[vdW-DF2] B2H6 adsorbate on the clean (110) surface of molybdenum, coverage 0.89 per nm², reacted: split into B2H5 (on Mo) and H (on Mo), 2 B-H bonds opened: shortest adsorbate–surface B–Mo distance = 2.36 Å